## amorphous SiO2 with 4.1 OH per nm², etch step (*O)Si(OH)3 + H3PO4(g) → *OH + Si(OH)3(OPO(OH)2)(g) (H3PO4 breaking the last Si-O back bond; once the site has reacted with 2 H2O), at the Si that starts bonded to O at 1.61, O at 1.61, O at 1.63 and O at 1.65 Å, whose 1.63 Å bond breaks, 1.45 nm² cell
RPBE//r2SCAN+rVV10 results
remark: not checked against measurements; one patch of a glass that a learned potential made; one site of one small amorphous model; the surface is metastable, as it has a lower form
binding energy of the reactant to the surface (negative if bound): -0.35 eV
reaction energy from separated reactants to separated products: -0.16 eV
reaction energy ΔEr (free reactants to adsorbed products, desorption excluded): 0.29 eV
desorption energy E_des of the volatile product: -0.45 eV

## amorphous In-Ga-Zn oxide (In:Ga:Zn = 2:2:1), Ga atom (bonded to 5 O; 3.77 Å from the defect) at interstitial H (charge -1; as H on metal; nearest metals In at 1.9 Å, In at 2.0 Å, In at 2.2 Å, Zn at 2.9 Å and Ga at 3.2 Å)
r²SCAN results
remark: such values missed their lab check; a learned potential made the glass; usually not the lowest form at this charge
gallium-71 quadrupolar coupling C_Q: 13.6 MHz
EFG tensor asymmetry: 0.31

## glassy InGaZnO4, O atom (bonded to 3 In; 3.08 Å from the defect) at an O vacancy (charge 0; the missing O was bonded to 2 Ga and 1 Zn; nearest metals Ga at 1.4 Å, Ga at 1.5 Å, Zn at 2.8 Å, In at 2.9 Å and In at 3.4 Å)
r²SCAN results
remark: not checked against measurements; a learned potential made the glass; includes a lasting rearrangement of the glass; with the core hole its sign may differ
initial-state O 1s core-level binding energy shift relative to the O average in the defect-free film: -0.10 eV
O 1s BE shift (initial state only, same atom, defective minus pristine): 0.00 eV

## Co in No. 194, free-standing (10-10) nanofilm (thickness 1.06 nm), 10-atomic-layer slab, Co termination on both sides, each cut 0.71 Å above the adjacent layer, 300 K, current ∥ [0001]
r2SCAN on rescaled PBEsol geometries results
remark: not checked against measurements
ballistic conductance per unit width: 13.8 G₀/nm
specific ballistic conductance Gb/A: 0.997 ×10¹⁵ S/m²
ballistic G/A as a fraction of the bulk value: 0.730
conductivity ratio σ/σ_bulk assuming equal, constant relaxation times: 0.734
G↑/(G↑ + G↓) in the ballistic limit (↑ = majority spin): 46 %

## unsupported 8-cation-layer (011) slab cleaved from ferroelectric o-HfO2 (Pca21), polar axis along c, 4 H2O adsorbed on each surface and 1 H⁺ transferred from the positive to the negative surface per 37 Å² cell
r2SCAN+rVV10 results
remark: not checked against measurements
relative change in interlayer spacing from the bulk value for cation layers 7 and 8 (layer 1 at the positive face of the polarisation): -3.3 %

## the gas-phase reaction Si(OCH3)3(CH2CH2CH3) + Si(OH)(CH3)(OSiH3)2 → Si(CH3)(OSiH3)2(OSi(OCH3)2(CH2CH2CH3)) + CH3OH, second reactant: a molecular model of a silanol beside a methyl; surface modeled: a low-k organosilicate
transition-state theory with Eckart tunneling on ωB97M-V//ωB97X-D3(BJ) results
remark: not checked against measurements
log10 P_rxn (per collision, T = 100 °C, high-pressure limit): -16.6
log10 P_rxn (per collision, T = 200 °C, high-pressure limit): -15.1
log10 P_rxn (per collision, T = 300 °C, high-pressure limit): -14.0
log10 P_rxn (per collision, T = 400 °C, high-pressure limit): -13.2

## Mo(110) (clean surface), reaction MoO2Cl2 → MoO2Cl* + Cl* at a full inhibitor layer of chlorotrimethylsilane (bound by SiMe3Cl → SiC3H9* + Cl*; 2.0 per nm²), less one molecule per cell,, 1.54 nm² supercell
optB88-vdW//r2SCAN+rVV10 results
remark: not checked against measurements
E(adsorbed products) − E(separated reactants): -5.08 eV

## an O vacancy near the interface of amorphous Al2O3 on amorphous In3GaZn2O8, 3.2 Å into the amorphous Al2O3 from interface 2, at a site bonded to 3 Al, Fermi level at the VBM of amorphous In3GaZn2O8, against O2 molecules
HISS results
remark: one site in one model; not checked against measurements
defect formation energy in charge state +1: 3.47 eV
defect formation energy in charge state 0: 6.86 eV

## amorphous In-Ga-Zn oxide (In:Ga:Zn = 1:1:2), Ga atom (bonded to 5 O at 1.87 to 2.15 Å), defect-free, quenched sample 4
LAK on r2SCAN geometries results
remark: such values missed their lab check; a learned potential made the glass
gallium-71 quadrupolar coupling C_Q: -12.4 MHz

## amorphous InGaO_x (In/Ga = 1/1), O atom (bonded to 1 In and 2 Ga at 1.84 to 2.18 Å), melt-quench model no. 3, without defects
r2SCAN with semicore states results
remark: such values missed their lab check; a learned potential made the glass
¹⁷O quadrupole coupling constant (C_Q): 5.75 MHz

## amorphous indium gallium zinc oxide with an atomic ratio of In:Ga:Zn = 1:3:2, In atom (neighbours O at 2.08, 2.17, 2.21, 2.23, 2.28 and 2.37 Å; nearest metal Zn at 3.11 Å; 6.29 Å from the defect) at an O vacancy holding one H (charge 0; as H on metal; the missing O was bonded to 3 Ga; nearest metals Ga at 1.9 Å, Ga at 1.9 Å, Ga at 2.5 Å, Ga at 3.3 Å and Ga at 3.3 Å)
LAK on r2SCAN geometries results
remark: not checked against measurements; a learned potential made the glass; the isotropic part lacks core polarization; this form is never the stable one in HSE06
isotropic hyperfine constant A_iso of ¹¹⁵In: 42.6 MHz
principal ¹¹⁵In hyperfine coupling constant of least magnitude: 41.7 MHz
intermediate-magnitude principal value of the ¹¹⁵In hyperfine tensor: 42.2 MHz
principal value of A(¹¹⁵In) with the largest magnitude: 43.9 MHz

## manganese atom replacing hafnium in a free-standing 1T-HfS2 monolayer
HSE results
remark: such sites, shapes and spins missed their lab check
total magnetic moment (spin only) in charge state +2: 3 μB
shortest Mn–S bond length, charge state +2: 2.35 Å
Bader charge of the Mn atom in charge state +2: 1.34 e
total magnetic moment (spin only) in charge state +1: 4 μB
shortest Mn–S bond length, charge state +1: 2.38 Å
Bader charge of the Mn atom in charge state +1: 1.32 e

## gaseous IrO2Br2⁺, singlet, cation of: dibromodioxoiridium
PBE0-D3(BJ)//ωB97X-D3(BJ) results
singlet–triplet electronic energy gap (ET − ES): 0.27 eV

## β-Si3N4(0001) with 6.0 OH and 6.0 NH per nm², reaction O-H* + Mo(MeCp)(CO)2(NO) → O-Mo(CO)2(NO)* + MeCpH (Mo(MeCp)(CO)2(NO) = dicarbonyl(methylcyclopentadienyl)(nitrosyl)molybdenum), 1.50 nm² cell
r2SCAN+rVV10 results
remark: this method missed its lab check on barriers; a higher saddle may lie on the way; an unconfirmed saddle; the slab has a lower form
barrier height measured from the adsorbed state: 1.58 eV
energy of the transition state with respect to the separated reactants: 0.76 eV

## Si, substitutional Fe atom
r2SCAN with HSE06 band edges results
remark: less sure for a partly filled d or f shell; this method missed its lab check
(−/0) defect level above the top of the valence band: 0.79 eV
(−/0) defect level below the bottom of the conduction band: 0.35 eV

## Na2AuSn3 in No. 194, relaxed using the r2SCAN functional
HSE results
Fermi velocity averaged over the Fermi surface: 6.30 ×10⁵ m/s

## isolated system of one neutral iodine atom and one neutral xenon atom, positive sign corresponds to δ+ on Xe, lowest electronic state obtained
scalar-relativistic r2SCAN results
dipole moment at R = 2.4 Å: 2.20 D
dipole moment at R = 2.6 Å: 2.30 D
dipole moment at R = 2.8 Å: 2.21 D
dipole moment at R = 3 Å: 2.00 D
dipole moment at R = 3.25 Å: 1.62 D
dipole moment at R = 3.5 Å: 1.21 D

## initially bare Cu(111), after adsorbing 1.5 Cl per nm², 0.66 nm² cell
r2SCAN+rVV10 results
remark: this method missed its lab check on level shifts
work function Φ: 5.02 eV
Φ(modified) − Φ(unmodified): 0.07 eV

## isolated system of one neutral selenium atom and one neutral barium atom, lowest electronic state found, relative to the separated-atom limit
scalar-relativistic LDA results
remark: not checked against measurements
interatomic potential at 1.3 Å: 70.85 eV
interatomic potential at 1.4 Å: 47.70 eV
interatomic potential at 1.5 Å: 31.41 eV
interatomic potential at 1.6 Å: 20.27 eV
interatomic potential at 1.8 Å: 7.052 eV
interatomic potential at 2 Å: 0.270 eV

## O_i in a-In-Ga-Zn-O (In:Ga:Zn = 3:1:2), at a site where it rests at charge 0 as a peroxide ion, with O bonded to Ga at 1.95 Å, Zn at 2.38 Å, and O bonded to Zn at 1.98 Å, In at 2.40 Å, In at 2.50 Å
HISS results
remark: a learned potential made the glass; not checked against measurements, and a related check on crystals missed; a single hole may be bound too weakly; one site in one model; includes a lasting rearrangement of the glass
(−/0) defect level below the bottom of the conduction band: 0.65 eV
(2−/−) defect level below the bottom of the conduction band: 1.36 eV
(−/0) defect level above the top of the valence band: 2.57 eV
(2−/−) defect level above the top of the valence band: 1.86 eV

## W3Ni2N in No. 213, relaxed using the r2SCAN functional
HSE results
Fermi velocity averaged over the Fermi surface: 2.53 ×10⁵ m/s

## amorphous WO3 with 4.1 × 10¹⁴ OH/cm² (model of W native oxide), bis(ethylcyclopentadienyl)ruthenium adsorbed on a full inhibitor layer of trimethoxy(propyl)silane (bound by Si(nPr)(OMe)3 + H* → SiC5H13O2* + CH4O; 2.0 per nm²), 1.46 nm² supercell
rev-vdW-DF2//r2SCAN+rVV10 results
remark: not checked against measurements; one patch of a glass that a learned potential made
molecular E_ads, negative for exothermic adsorption: -0.76 eV

## bare Rh(111), O atom (in CO; bonded to C; one of 2 alike) of reacted dicobalt hexacarbonyl tert-butylacetylene (split into C10H10Co2O4 (on Rh) and 2 × CO (on Rh)), coverage 1.01 per nm²
PBEsol ΔSCF on r2SCAN+rVV10 geometries results
remark: not checked against measurements; other products may be lower
core-level O 1s binding-energy shift (relative to O bonded to C in gaseous CCTBA, after adding the adsorbate-free surface's work function): -3.81 eV

## gas-phase dissociative ionization e⁻ + MgCl(OiPr) → Mg(OiPr)⁺ (rearranged) + Cl + 2 e⁻
B2GP-PLYP-D3(BJ)//ωB97X-D3(BJ) results
remark: not checked against measurements
thermochemical threshold at 0 K: 11.88 eV

## thermal ALD of NiSi2 on Si-terminated NiSi2(111) from Ni(iPr-dad)2, then SiH4, then H2, doses: 10 Pa for 2 s then 100 Pa for 10 s then 100 Pa for 10 s, with 5 s purges, iPr-dad: 1,4-diisopropyl-1,4-diazabutadiene
a mean-field microkinetic model on optB88-vdW//rev-vdW-DF2 (worse than guessing on published processes) results
remark: this model missed its lab check; growth from the precursor alone may be false; the model has no sink for the precursor's carbon, so any that stays limits growth; no growth of NiSi2, with solid Si3N4 favoured; that may be false, as this functional puts deposition too far uphill; not yet steady
net GPC (Ni, 200 °C): 0.0095 atoms/nm²
net GPC (Si, 200 °C): 0.011 atoms/nm²

## an O vacancy near the interface of amorphous HfO2 on amorphous In2O3, 0.3 Å into the amorphous In2O3 from interface 2, at a site bonded to 2 Hf + 2 In, Fermi level at the VBM of amorphous In2O3, against O2 molecules
r²SCAN results
remark: one site in one model; not checked against measurements
defect formation energy in charge state 0: 4.54 eV

## clean TiN(100) slab, surface Ti atom (bonded to 5 N, and to N of the adsorbate; level with the adsorbate-free surface's top heavy atom; one of 2 alike) beside the adsorbed product of the step SiMe2(NMe2)2 → SiMe2(NMe2)* + NMe2*, coverage 0.86 × 10¹⁴ cm⁻²
PBEsol ΔSCF on r2SCAN+rVV10 geometries results
remark: its lab check passed, but had no case like this; the product may have lower forms
Ti 2p3/2 BE shift from the substrate signal: 0.20 eV

## amorphous InGaO_x (In/Ga = 3/1), In atom (bonded to 5 O; 3.53 Å from the defect) at interstitial H (charge +1; as a hydroxyl; nearest metals In at 2.8 Å, Ga at 2.9 Å, In at 2.9 Å, In at 3.1 Å and In at 3.1 Å)
LAK on r2SCAN geometries results
remark: such values missed their lab check, which had only other elements; a learned potential made the glass; includes a lasting rearrangement of the glass
C_Q(¹¹⁵In): 99 MHz

## reaction Ru(acac)* + H* → Ru* + Hacac* on Ru(0001), Hacac: acetylacetone (enol), acac: acetylacetonate
harmonic transition-state theory on optB88-vdW//rev-vdW-DF2 results
remark: the same calculation in rev-vdW-DF2 missed its lab check on barriers
log10 k_fwd (s⁻¹ per site, unit coverages) at 200 °C: -5.1
log10 k_fwd (s⁻¹ per site, unit coverages) at 300 °C: -1.9
log10 k_fwd (s⁻¹ per site, unit coverages) at 400 °C: 0.4
log10 of the reverse reaction rate per site in s⁻¹ at unit coverages and 300 °C: 4.8

## SiO2 on relaxed Si0.5Ge0.5(001), Si atom (bonded to 4 O at 1.61 to 1.64 Å; 1.4 Å into the amorphous SiO2 from the interface) in a stack
HSE results
remark: one small model of the interface; the alloy is an ordered stand-in
Si IAO charge (ground state): 1.80 e

## NH/NiAl(100) adlayer system with Al termination, surface cell area 1.0 nm²
r2SCAN+rVV10//rev-vdW-DF2 results
remark: not checked against measurements
mean energy of formation per adsorbate from NH3(g) and H2(g) at 1.0 per nm²: -0.86 eV

## isolated system of one neutral hafnium atom and one neutral osmium atom, hafnium projectile, osmium target at rest, energies in the laboratory system, classical scattering by the repulsive branch of the lowest state identified
scalar-relativistic r2SCAN results
remark: not checked against measurements
nuclear stopping cross section at 194 eV: 477 eV Å²
nuclear stopping cross section at 581 eV: 996 eV Å²
nuclear stopping cross section at 1938 eV: 2050 eV Å²
nuclear stopping cross section at 5815 eV: 3660 eV Å²